Relaxed structures from a DFT study of these cases:
- a C vacancy with added 2 H near the interface of nitrided SiO2 on the polar faces of 4H-SiC
- a C vacancy near the interface of nitrided SiO2 on the polar faces of 4H-SiC

They can include metastable forms and reference structures, such as a clean host or a free molecule. Learned potentials proposed many of the starting structures, and made any amorphous part.

A periodic cell (C82H5N13O62Si122, charge -2), relaxed in r2SCAN:
284
Lattice="11.0972 0 0 -0.4268 11.089 0 -0.4669 -0.38 26.8402" pbc="T T T"
C 8 0.703 0.538
C 2.04 2.06 0.711
C 3.301 7.29 0.695
C 0.223 7.949 0.688
C 10.143 2.941 0.794
C 6.353 6.519 0.756
N 5.02 1.38 0.913
C 1.229 5.06 0.858
N 8.392 8.785 0.879
N 5.421 9.565 0.857
N 2.465 10.25 0.931
N 10.558 10.971 0.89
N 7.11 3.613 0.96
N 4.209 4.287 0.963
N 9.265 5.826 0.997
Si 9.745 1.134 1.313
Si 5.042 7.855 1.289
Si 2.009 8.552 1.338
Si 10.062 9.289 1.303
Si 7.12 10.004 1.258
Si 1.592 0.323 1.367
Si 6.695 1.907 1.352
Si 3.775 2.59 1.366
Si 0.778 3.334 1.429
Si 8.79 4.139 1.436
Si 5.857 4.779 1.439
Si 2.959 5.515 1.429
Si 8.064 7.077 1.408
Si 4.155 10.759 1.364
Si -0.144 6.251 1.471
C 1.595 0.378 3.244
C 9.7 1.134 3.207
C 6.728 1.861 3.231
C 5.01 7.773 3.194
C 2.008 8.497 3.224
C 10.144 9.239 3.207
C 7.149 10.028 3.174
C 4.161 10.734 3.24
C 3.729 2.592 3.251
C 0.761 3.334 3.287
C 8.847 4.09 3.294
C 5.872 4.83 3.297
C 2.898 5.564 3.287
C -0.105 6.288 3.312
C 7.997 7.057 3.276
Si 6.3 0.143 3.873
Si 3.304 0.87 3.895
Si 0.318 1.604 3.893
Si 8.425 2.353 3.893
Si 5.442 3.09 3.903
Si 2.469 3.829 3.917
Si 10.563 4.562 3.928
Si 7.572 5.329 3.929
Si 4.598 6.063 3.912
Si 1.607 6.785 3.913
Si 9.707 7.54 3.914
Si 6.715 8.298 3.866
Si 3.727 9.007 3.869
Si 0.74 9.739 3.884
Si 8.856 10.487 3.853
C 8.859 10.479 5.749
C 6.309 0.142 5.751
C 3.311 0.874 5.774
C 0.321 1.604 5.772
C 8.434 2.351 5.777
C 5.449 3.093 5.783
C 2.463 3.832 5.789
C 10.565 4.568 5.797
C 7.573 5.325 5.801
C 4.594 6.063 5.79
C 1.603 6.787 5.787
C 9.706 7.538 5.792
C 6.711 8.283 5.766
C 3.73 9.004 5.76
C 0.748 9.736 5.771
Si 1.61 0.365 6.421
Si 9.714 1.107 6.405
Si 6.728 1.857 6.416
Si 3.742 2.596 6.417
Si 0.752 3.331 6.416
Si 8.851 4.083 6.413
Si 5.865 4.824 6.429
Si 2.886 5.561 6.422
Si -0.11 6.303 6.419
Si 7.995 7.053 6.427
Si 5.006 7.788 6.426
Si 2.029 8.513 6.436
Si 10.142 9.26 6.426
Si 7.149 10.002 6.408
Si 4.172 10.733 6.401
C 4.203 10.742 8.243
C 1.619 0.363 8.283
C 9.717 1.099 8.276
C 6.731 1.868 8.294
C 3.746 2.602 8.283
C 0.749 3.334 8.284
C 8.841 4.089 8.277
C 5.858 4.824 8.309
C 2.885 5.555 8.291
C -0.121 6.306 8.286
C 7.993 7.049 8.311
C 5.001 7.783 8.306
C 2.028 8.503 8.302
C 10.145 9.262 8.312
C 7.154 9.997 8.291
Si 8.007 0.63 8.938
Si 5.018 1.363 8.934
Si 2.049 2.069 8.91
Si 10.11 2.834 8.874
Si 7.142 3.593 8.939
Si 1.17 5.088 8.9
Si 9.277 5.805 8.938
Si 6.276 6.557 8.948
Si 8.433 8.781 8.949
Si -0.068 -0.105 8.965
Si 4.15 4.321 8.954
Si 3.286 7.281 8.962
Si 0.318 8.02 8.967
Si 5.436 9.515 8.953
Si 2.521 10.241 9.021
H 1.701 9.811 10.581
C 10.087 2.834 10.721
C 8.001 0.64 10.83
C 5.006 1.401 10.816
C 2.039 2.086 10.757
C 7.137 3.602 10.829
C 1.151 5.095 10.761
C 9.25 5.787 10.836
C 6.264 6.559 10.839
C 8.419 8.79 10.84
C 5.41 9.521 10.834
C -0.063 -0.092 10.863
C 4.145 4.328 10.86
C 3.254 7.239 10.853
C 0.228 7.96 10.872
Si 0.733 3.319 11.17
Si 9.739 1.132 11.442
Si 6.693 1.869 11.435
Si 8.856 4.057 11.438
Si 7.982 7.058 11.435
Si 7.097 10.009 11.445
Si 3.938 10.776 11.406
Si 3.701 2.593 11.457
Si 5.858 4.831 11.471
Si 2.836 5.535 11.484
Si -0.146 6.254 11.494
Si 4.957 7.792 11.468
Si 1.925 8.468 11.523
Si 10.133 9.287 11.481
H 3.101 9.482 11.506
Si 1.75 0.34 11.578
C 0.719 3.325 12.898
C 9.714 1.176 13.342
C 6.674 1.889 13.313
C 7.984 7.065 13.307
C 7.1 10.019 13.342
C 3.675 2.611 13.385
C 8.887 4.054 13.362
C 5.89 4.841 13.391
C 2.81 5.506 13.433
C 4.944 7.74 13.402
C 1.925 8.465 13.432
C 10.103 9.315 13.405
C 4.12 10.733 13.384
C -0.151 6.247 13.455
C 1.553 0.443 13.629
Si 6.227 0.16 13.937
Si 0.346 1.841 13.943
Si 8.395 2.36 13.919
Si 2.2 3.741 13.901
Si -0.388 4.386 13.912
Si 7.646 5.335 13.92
Si 3.656 9.006 13.921
Si 8.794 10.559 13.942
Si 3.318 0.885 14.044
Si 5.408 3.131 13.978
Si 4.536 5.982 14.04
Si 9.665 7.587 13.959
Si 6.674 8.277 13.957
Si 1.544 6.725 14.095
Si 0.701 9.758 14.107
C 0.711 3.347 15.22
H 6.691 8.259 15.442
O 7.927 5.454 15.548
O 8.389 2.202 15.57
O 3.482 8.919 15.566
O 8.555 10.739 15.591
N 6.307 0.421 15.702
O 3.641 1.002 15.682
O 4.552 5.702 15.697
N 9.502 7.765 15.687
N 5.385 3.12 15.755
N 1.608 6.766 15.892
N 0.727 9.413 15.871
Si 7.926 0.761 16.183
Si 5.074 1.481 16.297
H 0.698 3.341 16.31
Si 2.127 8.412 16.29
Si 8.967 6.316 16.434
Si 5.002 4.507 16.715
Si -0.627 8.756 16.721
O 10.321 5.431 16.754
Si 0.588 6.24 17.192
O 6.101 5.172 17.732
O 7.939 0.873 17.773
O 3.904 3.944 17.827
O 8.207 6.776 17.763
O 0.007 7.664 17.767
O 2.591 8.387 17.831
O 4.945 1.544 17.929
O 9.736 9.667 17.856
Si 6.859 6.35 18.522
O 1.147 5.64 18.628
Si 4.002 2.602 18.738
O 5.942 7.678 18.7
O 0.278 0.647 18.824
O 2.525 1.981 18.957
Si 10.001 10.471 19.219
Si 7.625 0.395 19.265
O 6.035 10.344 19.333
Si 2.465 8.843 19.35
O 2.066 10.411 19.367
Si 1.726 0.735 19.549
Si 5.53 8.844 19.741
O 9.006 -0.213 19.812
O 7.419 5.819 19.944
Si 0.673 6.38 20.023
O 3.942 8.791 20.006
O 7.394 1.741 20.135
O 10.13 6.228 20.131
O 1.434 7.835 20.113
O 4.607 2.828 20.22
O -0.385 9.811 20.565
Si 8.792 5.528 20.747
O 8.917 3.897 20.862
O 6.221 8.45 21.147
O 1.423 0.867 21.156
Si 7.908 2.712 21.333
O 1.178 5.65 21.392
Si 5.119 2.623 21.731
Si 0.211 10.683 21.818
O 6.54 3.389 21.904
O 5.433 1.08 22.146
O 8.566 6.135 22.221
O 7.605 10.417 22.163
O 8.641 1.837 22.489
Si 6.605 9.205 22.504
O 10.531 0.062 22.768
O 3.981 3.123 22.751
O 1.264 9.916 22.789
Si 8.972 0.332 22.996
Si 1.285 5.785 22.992
O 5.313 9.818 23.25
O 2.339 6.926 23.437
Si 5.285 0.249 23.528
O 1.829 4.378 23.548
Si 7.727 6.606 23.495
O 7.328 8.158 23.456
O 6.397 5.698 23.664
O -0.105 6.131 23.729
O 3.724 0.234 23.863
Si 3.182 3.666 24.036
Si 2.04 10.366 24.148
O 8.627 0.013 24.563
O 4.59 7.319 24.662
O 6.151 0.878 24.765
O 4.198 4.685 24.774
Si 5.296 5.865 24.826
O 8.636 6.534 24.809
Si 2.994 7.527 24.78
O 2.581 9.064 24.912
O 1.509 0.136 25.114
O 2.651 2.534 25.059
Si 10.128 6.052 25.099
O -0.045 2.161 25.201
O 8.282 2.367 25.338
O 9.987 4.466 25.447
Si 7.611 0.867 25.515
Si 1.429 1.653 25.685
Si 9.744 2.91 25.824
O 2.542 6.709 26.111
O -0.28 7.148 26.111
O 6.13 5.878 26.199
H 0.806 4.686 26.608

A periodic cell (C82H5N13O62Si122, charge -1, net moment 1 μB), relaxed in r2SCAN:
284
Lattice="11.0972 0 0 -0.4268 11.089 0 -0.4669 -0.38 26.8402" pbc="T T T"
C 7.984 0.705 0.536
C 2.025 2.064 0.707
C 3.287 7.291 0.691
C 0.208 7.952 0.682
C 10.128 2.944 0.79
C 6.34 6.52 0.754
N 5.004 1.382 0.913
C 1.215 5.064 0.854
N 8.374 8.788 0.877
N 5.405 9.568 0.856
N 2.449 10.253 0.931
N 10.542 10.974 0.886
N 7.094 3.614 0.963
N 4.194 4.289 0.964
N 9.25 5.829 0.998
Si 7.104 10.008 1.25
Si 9.727 1.138 1.302
Si 6.679 1.908 1.346
Si 5.028 7.856 1.281
Si 1.994 8.554 1.328
Si 10.045 9.292 1.291
Si 1.575 0.327 1.355
Si 3.758 2.594 1.358
Si 0.763 3.339 1.419
Si 8.776 4.141 1.429
Si 5.842 4.781 1.436
Si 2.945 5.518 1.424
Si 8.049 7.08 1.403
Si 4.139 10.761 1.355
Si -0.159 6.254 1.463
C 1.576 0.383 3.237
C 9.679 1.137 3.199
C 6.71 1.862 3.232
C 3.713 2.596 3.249
C 4.995 7.775 3.192
C 1.993 8.498 3.219
C 10.124 9.241 3.199
C 7.131 10.03 3.174
C 4.144 10.736 3.237
C 0.746 3.342 3.28
C 8.831 4.092 3.292
C 5.856 4.832 3.298
C 2.884 5.566 3.288
C -0.12 6.291 3.31
C 7.98 7.06 3.275
Si 8.839 10.49 3.841
Si 6.282 0.144 3.867
Si 3.289 0.874 3.88
Si 0.294 1.614 3.868
Si 8.406 2.357 3.886
Si 5.426 3.092 3.898
Si 2.454 3.832 3.912
Si 10.547 4.566 3.921
Si 7.556 5.332 3.924
Si 4.583 6.066 3.908
Si 1.591 6.787 3.903
Si 9.69 7.542 3.906
Si 6.7 8.3 3.861
Si 3.712 9.008 3.857
Si 0.721 9.74 3.863
C 0.288 1.623 5.743
C 8.84 10.483 5.744
C 6.289 0.143 5.758
C 3.292 0.877 5.766
C 8.411 2.356 5.775
C 5.431 3.095 5.784
C 2.448 3.836 5.793
C 10.549 4.574 5.797
C 7.557 5.327 5.801
C 4.58 6.066 5.793
C 1.587 6.787 5.786
C 9.689 7.539 5.789
C 6.696 8.285 5.767
C 3.714 9.005 5.758
C 0.726 9.738 5.751
Si 1.565 0.389 6.351
Si 9.69 1.115 6.389
Si 6.709 1.862 6.414
Si 3.726 2.599 6.414
Si 0.735 3.338 6.408
Si 8.834 4.086 6.409
Si 5.851 4.825 6.427
Si 2.876 5.565 6.423
Si -0.126 6.306 6.415
Si 7.98 7.052 6.423
Si 4.994 7.788 6.424
Si 2.007 8.51 6.403
Si 10.121 9.261 6.41
Si 7.135 10.002 6.404
Si 4.158 10.735 6.383
C 1.555 0.394 8.195
C 9.692 1.108 8.265
C 6.71 1.863 8.301
C 3.732 2.599 8.29
C 0.738 3.337 8.285
C 8.83 4.09 8.278
C 5.846 4.821 8.312
C 2.878 5.568 8.3
C -0.128 6.311 8.289
C 7.982 7.046 8.313
C 4.992 7.783 8.315
C 2.004 8.509 8.292
C 10.126 9.262 8.299
C 7.137 9.997 8.295
C 4.171 10.735 8.262
Si 2.428 10.274 8.775
Si -0.109 -0.102 8.936
Si 7.993 0.631 8.938
Si 5.001 1.362 8.94
Si 2.03 2.065 8.899
Si 10.098 2.838 8.871
Si 7.133 3.592 8.941
Si 1.165 5.091 8.902
Si 9.272 5.805 8.939
Si 8.422 8.774 8.947
Si 4.14 4.323 8.96
Si 6.271 6.548 8.953
Si 3.282 7.293 8.981
Si 0.299 8.028 8.962
Si 5.433 9.501 8.955
H 2.207 10.54 10.23
C 10.091 2.832 10.72
C -0.124 -0.1 10.836
C 7.997 0.635 10.833
C 5.005 1.356 10.835
C 2.036 2.006 10.759
C 7.142 3.592 10.834
C 1.166 5.086 10.762
C 9.272 5.792 10.838
C 6.273 6.537 10.846
C 8.438 8.768 10.84
C 4.139 4.308 10.866
C 3.26 7.284 10.882
C 0.271 7.998 10.864
C 5.488 9.479 10.852
Si 0.746 3.294 11.168
H 3.124 9.694 11.258
Si 9.724 1.139 11.44
Si 6.708 1.864 11.448
Si 8.87 4.059 11.441
Si 7.994 7.042 11.442
Si 3.685 2.559 11.469
Si 5.86 4.811 11.48
Si 2.842 5.547 11.496
Si -0.113 6.268 11.493
Si 4.981 7.758 11.495
Si 10.139 9.279 11.479
Si 7.16 9.994 11.462
Si 4.23 10.721 11.536
Si 1.617 0.237 11.606
Si 1.925 8.576 11.585
C 0.74 3.315 12.895
C 9.73 1.171 13.341
C 6.692 1.878 13.324
C 8.005 7.053 13.311
C 3.689 2.594 13.389
C 8.906 4.049 13.362
C 5.905 4.825 13.397
C 2.83 5.496 13.44
C 4.975 7.722 13.426
C 10.129 9.308 13.405
C 7.132 10.007 13.358
C 4.165 10.705 13.428
C -0.123 6.249 13.452
C 1.968 8.463 13.467
C 1.566 0.427 13.632
Si 0.361 1.839 13.946
Si 8.417 2.357 13.93
Si 2.216 3.731 13.904
Si -0.367 4.385 13.907
Si 7.664 5.325 13.928
Si 6.278 0.154 13.98
Si 5.423 3.119 13.993
Si 9.687 7.579 13.967
Si 6.707 8.262 13.977
Si 3.692 8.972 13.974
Si 8.826 10.554 13.957
Si 3.332 0.876 14.05
Si 4.555 5.961 14.055
Si 1.571 6.715 14.113
Si 0.725 9.743 14.132
C 0.727 3.341 15.217
H 6.721 8.252 15.46
O 8.413 2.202 15.577
O 7.941 5.445 15.551
O 3.508 8.909 15.608
O 8.587 10.745 15.602
N 6.34 0.417 15.728
O 3.668 0.974 15.679
O 4.563 5.685 15.705
N 9.515 7.758 15.689
N 5.394 3.107 15.762
N 1.625 6.755 15.903
N 0.743 9.4 15.886
Si 7.962 0.765 16.209
Si 5.091 1.47 16.314
H 0.711 3.337 16.307
Si 2.14 8.398 16.32
Si 8.98 6.307 16.442
Si 5.013 4.495 16.732
O 10.335 5.422 16.748
Si -0.618 8.746 16.736
Si 0.599 6.226 17.206
O 6.113 5.164 17.738
O 7.966 0.88 17.794
O 3.909 3.929 17.83
O 8.213 6.769 17.764
O 0.015 7.651 17.773
O 4.949 1.533 17.939
O 2.597 8.366 17.855
O 9.741 9.657 17.862
Si 6.866 6.347 18.53
O 1.154 5.627 18.638
O 5.947 7.675 18.697
O 0.282 0.633 18.83
Si 4.004 2.592 18.752
O 2.529 1.967 18.962
Si 10.006 10.458 19.231
Si 7.634 0.389 19.283
O 6.039 10.342 19.325
Si 2.473 8.832 19.375
O 2.071 10.399 19.374
Si 1.728 0.722 19.561
Si 5.539 8.841 19.743
O 9.009 -0.235 19.823
O 7.425 5.818 19.948
Si 0.678 6.367 20.037
O 3.952 8.784 20.019
O 10.135 6.221 20.135
O 1.44 7.821 20.129
O 7.403 1.733 20.151
O 4.613 2.828 20.226
O -0.378 9.796 20.572
Si 8.796 5.525 20.757
O 8.918 3.896 20.871
O 6.24 8.449 21.142
O 1.424 0.854 21.166
Si 7.912 2.71 21.348
O 1.181 5.631 21.4
Si 5.118 2.621 21.74
Si 0.211 10.669 21.828
O 6.541 3.383 21.917
O 5.422 1.074 22.146
O 8.567 6.138 22.227
O 7.59 10.43 22.172
O 8.651 1.84 22.504
Si 6.602 9.206 22.505
O 10.528 0.049 22.773
O 3.976 3.123 22.754
O 1.261 9.902 22.798
Si 8.973 0.331 23.005
Si 1.284 5.78 22.999
O 5.299 9.808 23.241
O 2.338 6.923 23.438
Si 5.274 0.239 23.525
Si 7.722 6.611 23.497
O 7.328 8.165 23.46
O 1.823 4.376 23.566
O 6.391 5.704 23.663
O -0.108 6.132 23.73
O 3.715 0.227 23.87
Si 3.18 3.663 24.042
Si 2.033 10.358 24.156
O 8.629 0.013 24.573
O 4.585 7.318 24.678
O 6.143 0.868 24.761
O 4.198 4.68 24.781
Si 5.292 5.864 24.827
O 8.628 6.536 24.813
Si 2.987 7.524 24.783
O 2.571 9.059 24.927
O 1.499 0.132 25.118
O 2.648 2.529 25.065
Si 10.12 6.053 25.094
O -0.057 2.161 25.198
O 8.266 2.37 25.339
O 9.977 4.469 25.449
Si 7.6 0.866 25.509
Si 1.419 1.653 25.677
Si 9.731 2.912 25.815
O 2.529 6.7 26.111
O -0.288 7.149 26.11
O 6.128 5.872 26.201
H 0.796 4.695 26.605

A periodic cell (C82H5N13O62Si122), relaxed in r2SCAN:
284
Lattice="11.0972 0 0 -0.4268 11.089 0 -0.4669 -0.38 26.8402" pbc="T T T"
C 7.989 0.707 0.536
C 2.028 2.064 0.708
C 3.29 7.294 0.688
C 0.212 7.954 0.682
C 10.132 2.945 0.791
C 6.345 6.522 0.752
N 5.01 1.384 0.912
C 1.219 5.064 0.856
N 8.38 8.789 0.877
N 5.411 9.57 0.855
N 2.453 10.255 0.931
N 10.546 10.975 0.889
N 7.099 3.617 0.962
N 4.199 4.292 0.963
N 9.254 5.83 1.001
Si 7.11 10.01 1.243
Si 1.579 0.329 1.35
Si 9.731 1.139 1.3
Si 6.685 1.911 1.34
Si 3.762 2.596 1.35
Si 5.032 7.858 1.272
Si 1.997 8.556 1.323
Si 10.049 9.293 1.289
Si 4.144 10.763 1.347
Si 0.767 3.339 1.417
Si 8.78 4.142 1.425
Si 5.846 4.784 1.43
Si 2.949 5.52 1.418
Si 8.053 7.082 1.4
Si -0.155 6.255 1.46
C 1.581 0.383 3.237
C 9.686 1.137 3.204
C 6.717 1.866 3.228
C 3.719 2.6 3.245
C 4.999 7.776 3.189
C 1.996 8.5 3.218
C 10.128 9.243 3.203
C 7.138 10.03 3.172
C 4.15 10.739 3.234
C 0.75 3.341 3.282
C 8.835 4.093 3.293
C 5.861 4.834 3.297
C 2.888 5.567 3.285
C -0.117 6.291 3.31
C 7.985 7.062 3.276
Si 3.716 9.009 3.845
Si 8.843 10.49 3.841
Si 6.292 0.148 3.853
Si 3.293 0.878 3.868
Si 0.301 1.612 3.869
Si 8.414 2.357 3.883
Si 5.433 3.095 3.89
Si 2.458 3.833 3.904
Si 10.551 4.565 3.916
Si 7.561 5.333 3.919
Si 4.587 6.068 3.9
Si 1.594 6.786 3.893
Si 9.694 7.543 3.902
Si 6.703 8.303 3.855
Si 0.724 9.742 3.859
C 6.304 0.149 5.743
C 3.3 0.884 5.756
C 0.3 1.616 5.757
C 8.424 2.354 5.779
C 5.441 3.099 5.782
C 2.453 3.838 5.789
C 10.553 4.571 5.795
C 7.563 5.329 5.802
C 4.583 6.069 5.791
C 1.588 6.783 5.779
C 9.692 7.541 5.792
C 6.697 8.287 5.768
C 3.716 9.009 5.751
C 0.73 9.74 5.757
C 8.843 10.481 5.753
Si 4.175 10.747 6.343
Si 1.583 0.387 6.354
Si 9.701 1.109 6.395
Si 6.72 1.865 6.405
Si 3.735 2.606 6.399
Si 0.74 3.338 6.401
Si 8.84 4.086 6.404
Si 5.857 4.83 6.42
Si 2.878 5.565 6.411
Si -0.126 6.303 6.405
Si 7.982 7.055 6.419
Si 4.994 7.792 6.413
Si 2.006 8.502 6.382
Si 10.124 9.261 6.412
Si 7.133 10.004 6.402
C 1.595 0.386 8.229
C 4.191 10.759 8.205
C 9.713 1.096 8.282
C 6.723 1.869 8.298
C 3.742 2.613 8.281
C 0.742 3.334 8.283
C 8.834 4.087 8.279
C 5.851 4.832 8.312
C 2.874 5.566 8.296
C -0.134 6.303 8.285
C 7.98 7.053 8.315
C 4.982 7.792 8.314
C 1.997 8.494 8.277
C 10.126 9.262 8.315
C 7.123 10.001 8.306
Si 2.48 10.241 8.709
Si 8.002 0.632 8.937
Si 5.012 1.38 8.921
Si 2.049 2.084 8.886
Si 10.103 2.834 8.87
Si 7.136 3.599 8.936
Si 4.146 4.337 8.948
Si 1.16 5.089 8.895
Si 9.262 5.803 8.934
Si 6.266 6.564 8.949
Si 8.409 8.783 8.947
Si 5.396 9.521 8.945
Si -0.07 -0.111 8.95
Si 3.274 7.287 8.954
Si 0.285 8.011 8.953
H 2.707 10.351 10.153
C 2.067 2.094 10.748
C 10.093 2.826 10.722
C 8.018 0.635 10.838
C 5.025 1.429 10.823
C 7.136 3.611 10.833
C 1.149 5.094 10.763
C 9.235 5.782 10.838
C 6.248 6.583 10.847
C 8.384 8.803 10.845
C 0.033 -0.119 10.868
C 4.147 4.355 10.862
C 3.238 7.274 10.873
C 0.195 7.938 10.869
C 5.28 9.556 10.861
Si 0.734 3.322 11.169
Si 6.723 1.887 11.45
Si 8.856 4.05 11.444
Si 7.972 7.059 11.447
H 1.89 9.736 11.359
Si 9.771 1.123 11.45
Si 3.719 2.63 11.468
Si 5.862 4.845 11.484
Si 2.828 5.529 11.505
Si -0.171 6.224 11.503
Si 4.938 7.794 11.504
Si 10.12 9.281 11.494
Si 7.061 10.026 11.467
Si 1.792 0.445 11.646
Si 1.848 8.294 11.611
Si 4 10.912 11.567
C 0.733 3.307 12.897
C 9.733 1.158 13.347
C 6.684 1.879 13.325
C 7.988 7.056 13.314
C 3.69 2.602 13.394
C 8.894 4.039 13.365
C 5.898 4.834 13.399
C 2.815 5.489 13.448
C 4.95 7.726 13.426
C 10.11 9.3 13.41
C 7.097 10.009 13.356
C 4.131 10.715 13.448
C -0.145 6.228 13.467
C 1.939 8.418 13.468
C 1.591 0.414 13.614
Si 0.353 1.828 13.946
Si 8.409 2.348 13.935
Si 2.209 3.723 13.912
Si -0.384 4.365 13.919
Si 7.656 5.325 13.934
Si 6.256 0.157 13.987
Si 5.427 3.129 14.005
Si 9.667 7.57 13.979
Si 6.685 8.262 13.982
Si 3.668 8.97 13.972
Si 8.801 10.544 13.958
Si 3.336 0.892 14.097
Si 4.545 5.962 14.064
Si 1.548 6.684 14.149
Si 0.705 9.724 14.131
C 0.724 3.307 15.222
H 6.697 8.253 15.463
O 8.415 2.188 15.577
O 7.941 5.441 15.552
O 3.474 8.916 15.598
O 8.56 10.729 15.596
N 6.323 0.425 15.729
O 3.654 1.01 15.716
O 4.551 5.691 15.708
N 9.5 7.756 15.694
N 5.401 3.121 15.768
N 1.617 6.749 15.919
N 0.727 9.398 15.876
Si 7.948 0.757 16.218
Si 5.094 1.49 16.338
H 0.708 3.29 16.311
Si 2.123 8.398 16.336
Si 8.974 6.303 16.454
Si 5.01 4.507 16.745
O 10.335 5.419 16.745
Si -0.637 8.75 16.741
Si 0.588 6.225 17.228
O 6.112 5.178 17.738
O 7.954 0.875 17.797
O 3.904 3.937 17.832
O 8.214 6.769 17.772
O 0.008 7.657 17.77
O 2.59 8.374 17.862
O 9.734 9.67 17.86
O 4.964 1.555 17.957
Si 6.866 6.354 18.545
O 1.148 5.631 18.649
O 5.951 7.684 18.701
O 0.292 0.634 18.821
Si 4.005 2.607 18.77
O 2.535 1.971 18.964
Si 10.009 10.468 19.234
Si 7.631 0.395 19.297
O 6.04 10.347 19.338
Si 2.472 8.837 19.389
O 2.078 10.405 19.379
Si 1.732 0.727 19.566
O 9.014 -0.219 19.825
Si 5.541 8.845 19.756
O 7.425 5.818 19.957
O 3.953 8.782 20.023
O 10.135 6.226 20.141
Si 0.677 6.369 20.056
O 1.437 7.823 20.132
O 7.403 1.746 20.153
O 4.612 2.852 20.238
O -0.374 9.801 20.568
Si 8.797 5.529 20.769
O 8.922 3.902 20.88
O 1.421 0.86 21.166
O 6.242 8.447 21.151
Si 7.915 2.717 21.356
O 1.185 5.63 21.41
Si 5.121 2.634 21.753
Si 0.212 10.672 21.83
O 6.546 3.391 21.926
O 5.423 1.084 22.148
O 8.568 6.151 22.234
O 7.591 10.431 22.17
O 8.653 1.84 22.506
Si 6.603 9.21 22.512
O 10.528 0.047 22.774
O 3.979 3.134 22.765
O 1.266 9.905 22.796
Si 8.974 0.331 23.004
Si 1.288 5.782 23.01
O 5.297 9.815 23.241
O 2.345 6.926 23.44
Si 5.274 0.245 23.525
Si 7.722 6.619 23.504
O 7.327 8.173 23.473
O 1.823 4.38 23.582
O 6.39 5.71 23.664
O -0.106 6.139 23.733
O 3.715 0.235 23.871
Si 3.183 3.669 24.053
Si 2.035 10.362 24.155
O 8.63 0.014 24.573
O 4.589 7.325 24.694
O 6.143 0.871 24.764
O 4.198 4.687 24.794
Si 5.295 5.868 24.83
O 8.627 6.538 24.82
Si 2.991 7.529 24.785
O 2.574 9.064 24.929
O 1.499 0.133 25.119
O 2.654 2.531 25.075
Si 10.12 6.057 25.095
O -0.053 2.164 25.199
O 8.268 2.373 25.341
Si 7.602 0.869 25.505
O 9.981 4.473 25.454
Si 1.421 1.654 25.675
Si 9.734 2.915 25.812
O 2.524 6.706 26.112
O -0.287 7.151 26.113
O 6.138 5.872 26.203
H 0.796 4.693 26.606
